Relaxed structures from a DFT study of Na on Cu's site in Cu2O (Pn-3m)

They can include metastable forms and reference structures, such as a clean host or a free molecule. Learned potentials proposed many of the starting structures, and made any amorphous part.

A periodic cell (Cu79NaO40), relaxed in HSE06:
120
Lattice="-8.5633 4.2816 8.5633 8.5633 -8.5633 4.2816 8.5633 4.2816 8.5633" pbc="T T T"
O 0.005 -0.004 0.007
Cu 1.082 -1.069 1.072
O 2.162 -2.135 2.132
Cu 3.222 -1.068 3.213
Cu 1.065 1.065 3.213
O 4.272 -4.268 4.269
O -0.008 -0.006 4.283
O 4.288 0 4.285
Cu 7.502 -7.482 5.342
Cu 5.359 -5.326 5.329
Cu 3.209 -3.205 5.352
Cu 7.496 -3.209 5.352
Cu 1.071 -1.074 5.356
Cu 5.355 -1.072 5.353
Cu -1.025 1.108 5.351
Cu 3.214 1.065 5.354
O 6.446 -6.384 6.391
O 2.142 -2.144 6.428
O 6.423 -2.144 6.422
O -2.144 2.123 6.418
O 2.142 2.138 6.418
O 6.437 2.125 6.438
Cu 7.506 -5.334 7.484
Cu 1.097 -3.232 7.516
Cu 5.352 -3.212 7.491
Cu 9.645 -3.208 7.493
Cu 3.215 -1.076 7.492
Cu 7.488 -1.075 7.494
Cu -3.204 1.105 7.54
Cu 1.086 1.072 7.502
Cu 5.358 1.062 7.499
Cu -5.343 3.218 7.519
Cu -1.078 3.206 7.482
Cu 3.21 3.212 7.487
Cu 7.499 3.206 7.502
Cu -0.965 -1.168 7.603
O 4.284 -4.283 8.558
O 8.576 -4.277 8.563
O 0.041 0.015 8.603
O 4.283 -0.005 8.562
O 8.548 -0.008 8.575
Cu 5.351 -5.36 9.627
Cu 9.64 -5.352 9.633
Cu 3.223 -3.217 9.639
Cu 7.494 -3.215 9.627
Cu 11.771 -3.225 9.647
Cu 5.348 -1.08 9.626
Cu 9.628 -1.074 9.635
Cu 3.203 1.064 9.619
Cu 7.483 1.072 9.641
Cu -3.202 3.219 9.644
Cu 1.045 3.209 9.606
Cu 5.345 3.219 9.631
Cu 1.102 -1.071 9.664
Cu -1.056 1.074 9.651
O 2.164 -2.153 10.726
O 6.416 -2.152 10.692
O 10.704 -2.139 10.699
O -2.136 2.143 10.708
O 2.106 2.123 10.666
O 6.415 2.15 10.712
Cu 5.351 1.033 11.73
Cu 7.532 3.214 11.731
Cu 3.11 3.308 11.666
Cu 5.26 5.454 11.669
Cu 1.081 -3.218 11.786
Cu 5.355 -3.213 11.776
Cu 9.629 -3.207 11.766
Cu 13.918 -3.212 11.776
Cu -1.064 -1.073 11.783
Cu 3.225 -1.068 11.787
Cu 7.489 -1.079 11.751
Cu 11.774 -1.067 11.768
Cu -3.212 1.076 11.771
Cu 1.06 1.066 11.767
Cu 9.648 1.076 11.752
Cu -1.068 3.214 11.778
Cu -3.205 5.35 11.779
Cu 1.049 5.37 11.754
O 4.125 4.44 12.675
O 8.545 -4.272 12.825
O 12.838 -4.277 12.836
O 8.573 -0.006 12.795
O 0.005 4.282 12.842
O 4.294 -4.273 12.859
O 0.004 0.001 12.851
O 4.29 0.015 12.852
Cu 3.123 5.44 13.827
Cu 3.216 -3.209 13.925
Cu 7.487 -3.208 13.913
Cu 11.755 -3.192 13.887
Cu 1.071 -1.073 13.918
Cu 5.358 -1.065 13.924
Cu 9.63 -1.064 13.879
Cu 3.172 1.03 13.918
Cu 1.076 3.213 13.913
Na 5.355 3.21 13.916
Cu -1.063 5.344 13.918
Cu 7.586 0.981 14.006
O 2.134 -2.147 14.988
O 6.426 -2.142 14.993
O 10.683 -2.119 14.961
O 2.155 2.144 14.986
O 2.137 6.427 15.038
O 6.584 1.981 15.158
Cu 11.757 -1.047 16.036
Cu 3.204 -1.091 16.067
Cu 7.515 -1.095 16.079
Cu 3.178 3.207 16.102
Cu 1.061 5.345 16.082
Cu 5.449 0.966 16.164
O 4.294 4.271 17.122
O 4.263 -0.041 17.161
O 8.589 -0.024 17.154
Cu 5.35 -1.098 18.223
Cu 9.643 -1.078 18.235
Cu 7.517 1.049 18.228
Cu 5.364 3.202 18.202
Cu 3.226 5.348 18.192
O 6.434 2.134 19.279

A periodic cell (Cu79NaO40), relaxed in DD-r2SCAN (12.1% exact exchange):
120
Lattice="-8.4975 4.2487 8.4975 8.4975 -8.4975 4.2487 8.4975 4.2487 8.4975" pbc="T T T"
Cu 1.07 -1.06 1.065
O 2.145 -2.116 2.115
Cu 3.196 -1.058 3.188
Cu 1.054 1.058 3.188
O 4.236 -4.236 4.24
O -0.011 -0.004 4.249
O 4.254 0.003 4.251
Cu 7.444 -7.426 5.301
Cu 5.318 -5.285 5.289
Cu 3.181 -3.18 5.313
Cu 7.434 -3.184 5.311
Cu 1.06 -1.063 5.314
Cu 5.311 -1.062 5.312
Cu -1.008 1.113 5.311
Cu 3.189 1.06 5.312
O 6.398 -6.335 6.342
O 2.12 -2.125 6.379
O 6.368 -2.128 6.372
O -2.128 2.108 6.371
O 2.125 2.123 6.368
O 6.386 2.111 6.383
Cu 7.447 -5.293 7.43
Cu 5.307 -3.188 7.435
Cu 9.568 -3.182 7.435
Cu 3.187 -1.065 7.432
Cu 7.425 -1.067 7.435
Cu 1.075 1.067 7.443
Cu 5.315 1.056 7.437
Cu -1.071 3.185 7.427
Cu 3.184 3.19 7.428
Cu 7.439 3.182 7.441
Cu 1.088 -3.207 7.459
Cu -0.956 -1.161 7.549
Cu -3.18 1.108 7.495
Cu -5.299 3.191 7.464
O 4.25 -4.253 8.493
O 8.508 -4.242 8.499
O 0.039 0.02 8.538
O 4.248 -0.002 8.492
O 8.476 -0.008 8.508
O 8.5 4.243 8.503
Cu 5.303 -1.069 9.55
Cu 3.177 1.057 9.543
Cu 1.033 3.185 9.531
Cu 5.31 -5.318 9.556
Cu 9.562 -5.31 9.559
Cu 3.196 -3.194 9.564
Cu 7.433 -3.188 9.552
Cu 11.676 -3.195 9.57
Cu 1.091 -1.06 9.589
Cu 9.552 -1.064 9.558
Cu -1.053 1.068 9.577
Cu 7.422 1.066 9.564
Cu -3.178 3.194 9.571
Cu 5.301 3.196 9.554
O 2.144 -2.138 10.641
O 6.361 -2.134 10.607
O 10.619 -2.119 10.617
O -2.124 2.127 10.629
O 2.085 2.105 10.582
O 6.363 2.135 10.626
Cu 5.305 1.016 11.625
Cu 7.482 3.191 11.628
Cu 3.081 3.286 11.571
Cu 5.215 5.415 11.576
Cu 1.069 -3.195 11.693
Cu 5.311 -3.186 11.684
Cu 9.553 -3.178 11.676
Cu 13.809 -3.187 11.684
Cu -1.06 -1.065 11.692
Cu 3.196 -1.06 11.694
Cu 7.424 -1.066 11.657
Cu 11.68 -1.058 11.679
Cu -3.191 1.068 11.684
Cu 1.05 1.057 11.678
Cu 9.569 1.073 11.659
Cu -1.063 3.19 11.688
Cu -3.182 5.312 11.686
Cu 1.037 5.332 11.662
O 4.091 4.404 12.576
O 8.477 -4.235 12.728
O 12.735 -4.241 12.738
O 4.252 0.016 12.749
O 8.501 -0.002 12.692
O 0.004 4.25 12.741
O 4.261 -4.238 12.762
O -0.001 0.001 12.752
Cu 3.095 5.4 13.716
Cu 3.189 -3.184 13.817
Cu 7.426 -3.179 13.806
Cu 11.66 -3.163 13.779
Cu 1.06 -1.063 13.809
Cu 5.312 -1.055 13.814
Cu 9.551 -1.053 13.768
Cu 3.132 1.012 13.809
Cu 1.065 3.188 13.806
Na 5.311 3.186 13.809
Cu -1.057 5.304 13.808
Cu 7.527 0.973 13.902
O 10.597 -2.099 14.845
O 2.114 -2.131 14.87
O 6.372 -2.12 14.876
O 2.135 2.129 14.871
O 2.121 6.375 14.926
O 6.53 1.969 15.042
Cu 3.175 -1.08 15.939
Cu 11.663 -1.037 15.912
Cu 7.457 -1.088 15.955
Cu 5.407 0.958 16.042
Cu 3.14 3.182 15.99
Cu 1.052 5.3 15.959
O 4.224 -0.038 17.027
O 8.523 -0.025 17.022
O 4.258 4.238 16.992
Cu 5.303 -1.088 18.08
Cu 9.569 -1.071 18.099
Cu 7.46 1.039 18.088
Cu 5.32 3.177 18.063
Cu 3.2 5.308 18.054
O 6.384 2.117 19.128

A periodic cell (Cu79NaO40), relaxed in r2SCAN:
120
Lattice="-8.4939 4.2469 8.4939 8.4939 -8.4939 4.2469 8.4939 4.2469 8.4939" pbc="T T T"
Cu 1.066 -1.061 1.069
O 2.145 -2.116 2.116
Cu 3.196 -1.058 3.188
Cu 1.053 1.056 3.188
O 4.231 -4.237 4.247
O -0.011 -0.004 4.25
O 4.254 0.003 4.247
Cu 7.44 -7.427 5.303
Cu 5.317 -5.285 5.293
Cu 3.18 -3.177 5.317
Cu 7.426 -3.183 5.309
Cu 1.064 -1.059 5.311
Cu 5.309 -1.061 5.309
Cu -0.984 1.134 5.313
Cu 3.191 1.06 5.309
O 6.398 -6.334 6.345
O 2.12 -2.121 6.38
O 6.364 -2.126 6.37
O -2.123 2.108 6.375
O 2.13 2.124 6.365
O 6.386 2.114 6.371
Cu 7.445 -5.293 7.434
Cu 5.306 -3.185 7.435
Cu 9.564 -3.18 7.432
Cu 3.19 -1.061 7.428
Cu 7.422 -1.065 7.43
Cu 1.076 1.069 7.437
Cu 5.316 1.061 7.427
Cu -1.067 3.186 7.428
Cu 3.186 3.192 7.423
Cu 7.437 3.183 7.432
Cu 1.092 -3.208 7.458
Cu -3.177 1.129 7.519
Cu -5.291 3.186 7.461
Cu -0.946 -1.171 7.556
O 4.252 -4.253 8.493
O 8.507 -4.239 8.498
O 0.041 0.024 8.535
O 4.251 0.004 8.483
O 8.472 -0.008 8.503
O 8.495 4.239 8.5
Cu 7.431 -3.185 9.548
Cu 5.302 -1.064 9.545
Cu 9.551 -1.063 9.55
Cu 3.18 1.057 9.54
Cu 1.033 3.183 9.529
Cu 5.301 3.196 9.546
Cu 5.314 -5.314 9.558
Cu 9.557 -5.31 9.557
Cu 3.196 -3.194 9.558
Cu 11.672 -3.19 9.562
Cu 1.09 -1.06 9.584
Cu -1.056 1.067 9.573
Cu 7.419 1.068 9.558
Cu -3.179 3.188 9.567
O 2.141 -2.142 10.634
O 6.356 -2.134 10.601
O 10.616 -2.116 10.613
O -2.128 2.121 10.628
O 2.082 2.1 10.578
O 6.361 2.137 10.619
Cu 5.3 0.996 11.592
Cu 7.5 3.191 11.602
Cu 3.07 3.294 11.557
Cu 5.199 5.417 11.565
Cu 1.065 -3.197 11.686
Cu 5.308 -3.185 11.679
Cu 9.552 -3.174 11.674
Cu 13.803 -3.185 11.679
Cu -1.062 -1.068 11.689
Cu 3.19 -1.062 11.685
Cu 7.414 -1.062 11.651
Cu 11.675 -1.06 11.68
Cu -3.193 1.063 11.685
Cu 1.048 1.054 11.676
Cu 9.561 1.077 11.656
Cu -1.066 3.184 11.684
Cu -3.182 5.309 11.676
Cu 1.032 5.331 11.654
O 4.091 4.396 12.57
O 8.477 -4.229 12.726
O 12.728 -4.235 12.734
O -0.006 -0.001 12.748
O 4.247 0.017 12.737
O 8.491 0.001 12.686
O 0.004 4.244 12.733
O 4.26 -4.236 12.757
Cu 3.087 5.401 13.694
Cu 3.186 -3.185 13.812
Cu 7.422 -3.176 13.801
Cu 11.651 -3.156 13.772
Cu 1.06 -1.061 13.803
Cu 5.303 -1.056 13.801
Cu 9.543 -1.049 13.761
Cu 3.107 0.99 13.799
Cu 1.059 3.182 13.801
Na 5.309 3.186 13.804
Cu -1.057 5.301 13.795
Cu 7.531 0.968 13.912
O 10.589 -2.093 14.84
O 2.11 -2.132 14.862
O 6.365 -2.116 14.866
O 2.134 2.127 14.863
O 2.126 6.368 14.92
O 6.528 1.975 15.036
Cu 3.173 -1.077 15.925
Cu 7.455 -1.092 15.947
Cu 11.657 -1.031 15.906
Cu 5.419 0.954 16.041
Cu 3.118 3.179 16.005
Cu 1.057 5.293 15.951
O 4.22 -0.036 17.014
O 8.523 -0.031 17.013
O 4.257 4.234 16.987
Cu 3.199 5.303 18.048
Cu 5.3 -1.085 18.066
Cu 9.568 -1.075 18.092
Cu 7.461 1.033 18.081
Cu 5.317 3.175 18.06
O 6.383 2.112 19.118
